Simulation summary

- tetragonal BeAl₂SiN₄ (I-42m), (1 0 1) surface plane, terminated by half a plane of Be, with N beneath, from the bulk band edges: DFT (r2SCAN) electron affinity χ 2.4 eV
- rhombohedral CsMgH₃ (R-3m), Cu at the Mg position (CuMg), site 6c at 0 0 0.38: r²SCAN with HSE06 band edges (remark: further charges may be stable) (0/1−) acceptor level above the valence band 2.35 eV, (0/1−) acceptor level below the conduction band 1.33 eV
- orthorhombic BaSiN₂ (Cmce), (0 1 0) surface plane, Ba-terminated, with 2 N beneath: DFT (r2SCAN) (remark: The ionisation energy lies outside the usual range, so it may be wrong) outward relaxation of surface Ba atoms relative to the slab center -0.07 angstrom
- zinc-blende ZnS, Sb hopping between interstitial positions, +1 charge state: RPA+ on r²SCAN's orbitals (remark: this method missed its lab check) energy barrier for migration in three dimensions 0.83 eV